Formula, Space group, Theory, Magneto-crystalline anisotropy energy (MAE) per volume (positive values favour an easy axis) [MJ/m³], Orbital moment of the most magnetic element [μ_B], Poisson's ratio (Hill)
MnSi2, "I4/mmm, no. 139", PBEsol, 0.122, -0.002, 0.238